Formula, Space group, Case, Functional, Result
Th(TeO3)2, P21/c, start: HSE06, G0W0 from HSE06 with spin-orbit coupling, calculated band gap 5.92 eV
cubic CuAuHg, "F-43m, No. 216", -, r2SCAN+rVV10, volume 18.5 Å³/atom
trigonal CuBe2AlO4, "P-3m1, No. 164", temperature: 300, r2SCAN+U, lattice thermal conductivity in its best direction at 300 K by the Boltzmann equation in r2SCAN+U 102.87 W/(m K); mean lattice thermal conductivity with one isotope of each element at 300 K by the Boltzmann equation in r2SCAN+U 88.98 W/(m K); share of the heat-carrying phonons' scattering that is by four-phonon collisions at 300 K by the Boltzmann equation in r2SCAN+U 5.5 %; free path beyond which half of the heat is carried at 300 K by the Boltzmann equation in r2SCAN+U 54.2 nm; lattice thermal conductivity along a at 300 K by the Boltzmann equation in r2SCAN+U 102.87 W/(m K); lattice thermal conductivity along b at 300 K by the Boltzmann equation in r2SCAN+U 102.87 W/(m K)
U2Mo, P6/mmm, -, r2SCAN, resistivity at 300 K 53.1 μΩ cm
MgZn4S5, Imm2, -, HSE06, calculated least direct gap 3.59 eV
KVWO6, Cc, -, HSEsol, magnetic moment 0.00 μB/atom
tetragonal Cu5Be2Si2BS10, "I-4, No. 82", -, r2SCAN, shear modulus 51 GPa; Young's modulus 130 GPa
TiNiGe half-Heusler, -, "temperature: 300, bands: hse06, carriers: holes, doping: 19", strained cells' stresses (r2SCAN), "longitudinal modulus, as AMSET was given it 285 GPa"
cubic GeBr2Cl2, "F-43m, No. 216", -, HSE06, calculated band gap 3.54 eV
rhombohedral CaGa2Te2S2, "R-3m, No. 166", -, G0W0 with spin-orbit coupling, calculated band gap 2.41 eV
CuGaO2, R-3m, "temperature: 300, mass of: Ga, mass: 50.9", "Boltzmann equation in PET-MAD, on a structure that the potential relaxed and DFT didn't, with Ga's mass set to 50.9", "share of the lattice thermal conductivity that is tunnelling between modes at 300 K by the Boltzmann equation in a learned potential, with one element's mass changed 0.62 %; share of the heat-carrying phonons' scattering that is by four-phonon collisions at 300 K by the Boltzmann equation in a learned potential, with one element's mass changed 12.9 %; free path beyond which half of the heat is carried at 300 K by the Boltzmann equation in a learned potential, with one element's mass changed 82.1 nm; lattice thermal conductivity along a at 300 K by the Boltzmann equation in a learned potential, with one element's mass changed 20.81 W/(m K); lattice thermal conductivity along b at 300 K by the Boltzmann equation in a learned potential, with one element's mass changed 20.81 W/(m K); lattice thermal conductivity along c at 300 K by the Boltzmann equation in a learned potential, with one element's mass changed 46.39 W/(m K)"
tetragonal Hf2Co2SnSb, "P-4m2, No. 115", -, r2SCAN, formation energy -0.51 eV/atom
monoclinic B4O3N2, "C2/c, No. 15", -, r2SCAN+rVV10, magnetic moment 0.00 μB/atom
orthorhombic Ba3Bi4, "Fdd2, No. 43", "temperature: 600, bands: hse06", "Boltzmann transport at a constant relaxation time (r2SCAN's bands fitted to HSE06's, with spin-orbit coupling)", Seebeck coefficient without doping at 600 K -59 μV/K
cubic GaSn7, "P-43m, No. 215", (310) surface, r2SCAN, surface energy 0.66 J/m2
monoclinic Pd16B3, "C2/c, No. 15", -, r2SCAN, "share of the positive part of the expansion at 300 K that modes with a negative Grüneisen parameter cancel, by r2SCAN 0.00 %; mean linear thermal expansion at 300 K in the full quasi-harmonic approximation by r2SCAN 12.2 10⁻⁶/K; mismatch between 8 × 10⁻⁶/K and the mean linear thermal expansion from 300 to 1000 K by r2SCAN 3.9 10⁻⁶/K"
cubic Hg, "Im-3m, No. 229", (310) surface, r2SCAN, surface energy 0.23 J/m2
AgIn3Sb2Te2, P-4m2, temperature: 300, Boltzmann equation in the hybrid HSE06, "mean width of the phonons, as a share of their frequency, at 300 K by the Boltzmann equation in HSE06 2.44 %; share of the lattice thermal conductivity that is tunnelling between modes at 300 K by the Boltzmann equation in HSE06 2.25 %"
cubic ScPtP, "F-43m, No. 216", -, r2SCAN+rVV10, density 8.39 g/cm³; energy above competing phases 140 meV/atom; cohesive energy 5.83 eV/atom
tetragonal ordered Cd0.5Zn0.5Se, "I-42d, No. 122", carriers: both, HSE06, "complexity factor of the holes in HSE06 1.5; assured complexity factor of the holes in HSE06 1.5; least vertical distance from the holes' band to the next, near its edge, in HSE06 0.02 eV; mean mass of the heavier carrier in HSE06 0.67 mₑ"
LiCu3Tc6Te3S8, R-3c, -, "an optimally tuned hybrid (PBE-based, with a spin-orbit correction)", "calculated excess of the least direct gap over the band gap, by the optimally tuned hybrid 0.00 eV"
hexagonal Ni2SbTe2, "P6_3/mmc, No. 194", -, r2SCAN, phonon-limited resistivity at 300 K along the best direction 22.87 μΩ cm; ratio of the highest to the lowest resistivity by direction 3.86; phonon-limited resistivity at 77 K by Ziman's formula in r2SCAN 5.69 μΩ cm; rise of the phonon-limited resistivity with temperature at 300 K in r2SCAN 0.352 % per K; Drude lifetime of the electrons at 300 K in r2SCAN 13.9 fs; plasma energy in r2SCAN 3.41 eV
cubic AlV4Se8, "F-43m, No. 216", -, r2SCAN, volume 21.2 Å³/atom
Ca3As2O6, P-1, -, r2SCAN, lattice thermal conductivity in r2SCAN at 300 K in the best direction 2.24 W/(m K)
HfZrTa2O9, Pm, -, HSE06, formation energy -3.24 eV/atom
orthorhombic Mg2ZnO3, "Immm, No. 71", (001) surface, r2SCAN, surface energy 1.01 J/m2
delafossite CuScO2, R-3m, "temperature: 300, mass of: Cu, mass: 23.0", "Boltzmann equation in the hybrid HSE06, with Cu's mass set to 23", "mean lattice thermal conductivity at 300 K by the Boltzmann equation in HSE06, with one element's mass changed 36.32 W/(m K); lattice thermal conductivity in its best direction at 300 K by the Boltzmann equation in HSE06, with one element's mass changed 51.30 W/(m K); lattice thermal conductivity in its worst direction at 300 K by the Boltzmann equation in HSE06, with one element's mass changed 28.83 W/(m K); ratio of the best direction's lattice thermal conductivity to the worst's at 300 K by the Boltzmann equation in HSE06, with one element's mass changed 1.78; mean lattice thermal conductivity with one isotope of each element at 300 K by the Boltzmann equation in HSE06, with one element's mass changed 36.63 W/(m K); mean width of the phonons, as a share of their frequency, at 300 K by the Boltzmann equation in HSE06, with one element's mass changed 1.32 %"
CuSiO3, Pnma, -, r2SCAN+U, shear modulus 69 GPa; Young's modulus 181 GPa
Ca2BiMnSe4, P4/mmm, "wavelength: 633, thickness: 10", "r2SCAN+rVV10, for the best-conducting or the mean polarisation", energy of the lowest plasmon for the best-conducting or the mean polarisation 1.81 eV
cubic Ag12Al17, "I-43m, No. 217", -, "r2SCAN, from the Fermi surface", mean plasma frequency 5.75 eV
monoclinic Mg2PdAgGeSb, "P2_1/m, No. 11", -, r2SCAN+rVV10, magnetic moment 0.00 μB/atom
clinopyroxene ZnSiO3, -, -, r2SCAN, magnetic moment 0.00 μB/atom